{"formula": "the gas-phase reaction SiH2(NEt2)2 + H2O → SiH2(NEt2)(OH) + HNEt2", "xc": "r²SCAN-D4//PBE0-D3(BJ)", "remark": "not checked against measurements", "ΔrH(298 K) [kJ mol⁻¹]": -44.2}
{"formula": "(Ca, Sn)-codoped w-AlN with Ca on 16.7% and Sn on 16.7% of cation sites", "case": "stress-free, one quasi-random Al32Ca8Sn8N48 cell, single domain", "xc": "DFT-PBEsol", "remark": "not checked against measurements", "e33 [C/m²]": 1.43, "e31 [C/m²]": -0.66, "e15 [C/m²]": -0.40, "piezoelectric modulus e31,f of a laterally clamped film [C/m²]": -1.24}
{"formula": "bare W(110)", "case": "reaction Hf(NO3)4 → HfN4O12* (with its ring open) at a full inhibitor layer of (dimethylamino)trimethylsilane (bound by SiMe3(NMe2) → SiC5H14N* + ½ H2; 2.0 per nm²), 1.48 nm² cell", "xc": "optB88-vdW//r²SCAN+rVV10", "remark": "not checked against measurements; other bonds change too; the inhibitors move aside, over an unknown barrier", "reaction energy from the separated reactants to the adsorbed products [eV]": -8.93}
{"formula": "amorphous InGaZnO4 with 6.9 OH groups/nm²", "case": "Si atom (in ClHSi; bonded to H and Cl, and to 2 O of the surface) of the adsorbed product of the step O-H* + O-SiHCl2* → (O)2SiHCl* + HCl (earlier: SiHCl3 binds at O-H and loses Cl as HCl), coverage 0.86 per nm²", "xc": "HSE06 ΔSCF on r²SCAN+rVV10 geometries", "remark": "its lab check passed, but had no case like this; one small patch, and a learned potential made the glass; the surface is metastable, as it has a lower form; the product may have lower forms", "Si 2p3/2 binding energy (referenced to the vacuum level of the adsorbate-free surface, calibrated to one measured line) [eV]": 106.96}
{"formula": "chain-C6 adsorbed on Si-terminated C54-TiSi2(111)", "case": "chain-C6: a chain of bare carbon atoms", "xc": "optB88-vdW//rev-vdW-DF2", "remark": "the same calculation in rev-vdW-DF2 missed its lab check; the surface itself rearranges", "E_form using CH4 gas and H2 gas as references [eV]": 9.84}
{"formula": "Ti–Tc pair (neutral atoms, isolated)", "case": "lowest electronic state found, relative to the separate atoms", "xc": "scalar-relativistic PBE0", "remark": "not checked against measurements", "potential energy of interaction with the atoms 1.2 Å apart [eV]": 30.22, "potential energy of interaction with the atoms 1.3 Å apart [eV]": 14.92, "potential energy of interaction with the atoms 1.4 Å apart [eV]": 5.848, "potential energy of interaction with the atoms 1.5 Å apart [eV]": 0.799, "potential energy of interaction with the atoms 1.6 Å apart [eV]": -1.705, "potential energy of interaction with the atoms 1.8 Å apart [eV]": -3.124}
{"formula": "gas-phase dissociative ionization e⁻ + Al(vinyl)Cl → AlCl + C2H3⁺ + 2 e⁻", "xc": "CCSD(T)//ωB97X-D3(BJ)", "remark": "not checked against measurements", "0 K thermochemical threshold energy [eV]": 10.39}
{"formula": "barium zinc silicide (BaZn2Si2)", "sg": "I4/mmm, no. 139", "case": "r2SCAN structure", "xc": "LAK + Boltzmann transport with a constant mean free path", "remark": "the same calculation in r2SCAN missed its lab check; a component's sign depends on the scattering that is assumed", "ordinary Hall coefficient R_0 at 295 K in a weak field parallel to a (negative for electron-like carriers) [×10⁻¹⁰ m³/C]": 7.72, "low-field ordinary R_H (295 K, H ∥ c) [×10⁻¹⁰ m³/C]": 2.46, "direction-averaged ordinary low-field Hall coefficient R_H at 295 K (negative for electrons) [×10⁻¹⁰ m³/C]": 5.97}
{"formula": "excess fluorine atom in a-MoN", "case": "mean over cells, most stable site half filled in equilibrium with ideal F2 gas", "xc": "RPBE on rescaled r²SCAN geometries", "remark": "not checked against measurements; a most stable site has a host atom moved to another place, and a lower one may have been missed; a learned potential made the glass", "common logarithm of the gas pressure p (bar) at 25 °C": -80.2, "common logarithm of the gas pressure p (bar) at 100 °C": -62.4, "common logarithm of the gas pressure p (bar) at 400 °C": -30.8}
{"formula": "elementary step CCCCC* → CCCC* + C* on RhAl(110) with mixed Al/Rh termination", "xc": "RPBE//rev-vdW-DF2", "transition-state energy relative to the adsorbed reactant [eV]": 2.37}
{"formula": "cubic Laves phase Al2Lu", "xc": "LAK", "remark": "not checked against measurements", "ρ₀λ figure of merit in the constant-mean-free-path approximation [×10⁻¹⁶ Ω m²]": 14.0}
{"formula": "otherwise H-covered Si(001)-2×1", "case": "band of the antisymmetric Si-H stretch of SiH3 bonded to Si (4 modes per cell) at the reacting site after the step Si2H6(g) → SiH3* + SiH3* (at the two atoms of one dimer (bare Si and bare Si)), 2.4 nm² cell", "xc": "rev-vdW-DF2", "remark": "not checked against measurements; the product may have lower forms", "integrated IR absorption intensity per cell, polarised along the surface normal [km/mol]": 10}
{"formula": "elementary step CCHCHCHC* → CHCHCHC* + C* on Mo3Si(110) with Si termination", "xc": "RPBE//rev-vdW-DF2", "remark": "not checked against measurements", "reaction energy with each species adsorbed separately [eV]": 0.94}
{"formula": "amorphous phase of In-Ga-Zn-O with 1:3:2 cation stoichiometry", "case": "Zn atom (bonded to 4 O; 3.25 Å from the defect) at interstitial H (charge -1; as a hydroxyl; nearest metals Ga at 2.3 Å, Zn at 2.6 Å, Ga at 2.7 Å, Zn at 2.9 Å and Zn at 3.3 Å)", "xc": "DFT (r2SCAN)", "remark": "such values missed their lab check; a learned potential made the glass; metals trap two of the electrons, and in HSE06 such forms are almost never as stable as charge +1", "C_Q(⁶⁷Zn) [MHz]": 40.2, "EFG asymmetry parameter η": 0.43}
{"formula": "amorphous Al2O3 with 7.2 OH/nm²", "case": "dicarbonyl(methylcyclopentadienyl)(nitrosyl)molybdenum adsorbed on a full inhibitor layer of aniline (bound by aniline + OH* → C6H6N* + H2O; 4.5 per nm²), 1.11 nm² cell", "xc": "transition-state theory on rev-vdW-DF2//r²SCAN+rVV10", "remark": "not checked against measurements; one patch of a glass that a learned potential made; the slab has a lower form; with estimated vibrations", "150 °C rate constant for desorption as the intact molecule, as log10(k/s⁻¹)": 12.9}
{"formula": "uncovered monoclinic HfO2 (-111)", "case": "ligand transfer O* + CCl4 → O-CCl3* + Cl*, which hands Cl to a top Hf atom (originally bonded to 6 O), 1.31 nm² cell", "xc": "r²SCAN+rVV10", "remark": "the ligand ends on another atom", "Cl-Hf distance in the product between the atoms that were meant to bond [Å]": 3.32, "length of the C–O bond formed in the reaction, in the product geometry [Å]": 1.28}
{"formula": "lithium calcium silicide (LiCa2Si3)", "sg": "Pnnm, no. 58", "case": "r2SCAN structure, axes c < a < b", "xc": "DFT-PBEsol", "Sharvin conductance per unit area through the (001) plane [×10¹⁵ S/m²]": 0.304, "Sharvin conductance per unit area through the (100) plane [×10¹⁵ S/m²]": 0.136, "Sharvin conductance per unit area through the (010) plane [×10¹⁵ S/m²]": 0.0447, "Sharvin conductance per unit area through the (110) plane [×10¹⁵ S/m²]": 0.103, "Sharvin conductance per unit area through the (101) plane [×10¹⁵ S/m²]": 0.285, "Sharvin conductance per unit area through the (011) plane [×10¹⁵ S/m²]": 0.283}
{"formula": "Al", "sg": "Fm-3m", "case": "Al vacancy", "xc": "PBEsol + transition-state theory with r²SCAN vibrations", "remark": "the same calculation in r2SCAN missed its lab check on diffusion in compounds, but not in pure metals", "log10 D_d (D_d in cm²/s, diffusivity of the defect itself, T = 300 °C)": -6.9}
{"formula": "methylated a-SiO2 (SiOCH model) with 2.8 Si-CH3 and 1.4 OH per nm²", "case": "reaction triazole → C2H2N3* + H* (by N-H scission, opening one of the surface's Si-O bonds; triazole = 1,2,4-triazole), 1.45 nm² cell, gas at 10 Pa", "xc": "transition-state theory on rev-vdW-DF2//r²SCAN+rVV10", "remark": "this method missed its lab check on sticking probabilities; one patch of a glass that a learned potential made; the product can fall back, so it assumes a further step that takes 1 s; the slab may have a lower form; with estimated vibrations", "base-10 logarithm of the per-site net rate in s⁻¹ at 150 °C, assuming no competing reactions": -19.9, "base-10 logarithm of the per-site net rate in s⁻¹ at 250 °C, assuming no competing reactions": -18.8, "base-10 logarithm of the per-site net rate in s⁻¹ at 350 °C, assuming no competing reactions": -18.1, "base-10 logarithm of the per-site net rate in s⁻¹ at 450 °C, assuming no competing reactions": -17.5}
{"formula": "adsorbate-free AlAs(110)", "case": "reaction Te (adatom) + As (top layer) → Te (top layer) + As (adatom) (an adatom's exchange into the top layer), 1.36 nm² cell", "xc": "HSE06-D3(BJ)//r²SCAN+rVV10", "remark": "not checked against measurements", "reaction energy [eV]": 0.00}
{"formula": "I2 adsorbate on CoSi2(111), Si-terminated", "xc": "rev-vdW-DF2", "remark": "some starts fell apart, so it may be short-lived", "nearest-neighbour I_ads–Si_surf distance [Å]": 2.61, "nearest-neighbour I_ads–Co_surf distance [Å]": 2.93, "I–I bond length in the adsorbate [Å]": 2.99}
{"formula": "gas-phase dissociative ionization e⁻ + B(vinyl)3 → B(vinyl)2⁺ + C2H3 + 2 e⁻", "xc": "B2GP-PLYP-D3(BJ)//ωB97X-D3(BJ)", "remark": "not checked against measurements", "0 K thermochemical threshold energy [eV]": 10.78}
{"formula": "Ga2O3 with an amorphous structure", "case": "O atom (neighbours Ga at 1.83 Å (which has 4 O), Ga at 1.84 Å (3 O), Ga at 1.92 Å (5 O); 2.9 Å from the defect) at an O vacancy (charge +1; the missing O was bonded to 3 Ga; nearest metals Ga at 1.7 Å, Ga at 2.1 Å, Ga at 2.4 Å, Ga at 3.2 Å and Ga at 3.4 Å)", "xc": "LAK on r²SCAN geometries", "remark": "a learned potential made the glass; this form is never the stable one in HSE06", "local s spin magnetization inside the PAW sphere [electrons]": 0.009, "atomic p spin population (PAW sphere) [electrons]": 0.045}
{"formula": "a-SiN:H with 20 at.% H (Si44N62H26 model)", "case": "one HF molecule, at one cell's bottleneck, in a ring of 7 Si and 7 N atoms, centred 0.88 Å from the nearest atom of the undisturbed glass, closest contact H to H 1.09 Å", "xc": "r²SCAN+rVV10", "remark": "the glass is a bond-switching model; for the intact gas, which may also react with the glass", "length of the activated jump [Å]": 3.8, "maximum net displacement of a glass atom in the jump over the barrier [Å]": 0.6, "energy barrier for that single jump from its higher-energy side at coarser settings [eV]": 0.56, "energy barrier for that single jump from its lower-energy side at coarser settings [eV]": 2.62}